WH (space group P63/mmc) by r²SCAN -> volume 8.8 Å³/atom
tetragonal ordered Hf0.5Zr0.5O2 (space group No. 119), pressure: 10 GPa by r²SCAN -> volume 13.4 Å³/atom